r2SCAN-D4//ωB97X-D3(BJ) gives the gas-phase dissociation P(SiMe3)Cl2 → P(SiMe3)Cl + Cl (remark: not checked against measurements) a bond cleavage energy at 0 K of 3.34 eV.